Simulation summary

At the r2SCAN level, SrLa2Rh [P63/mmc] shows a mean Bader charge (Sr) of 0.25 e, a mean Bader charge (La) of 0.86 e and a mean Bader charge (Rh) of -1.87 e.

According to r2SCAN, Ba2AuIn4Ge3 [P-4m2] has a field gradient Vzz (Au) of -15.8 ×10²¹ V/m² and a field gradient's asymmetry (Au) of 0.00.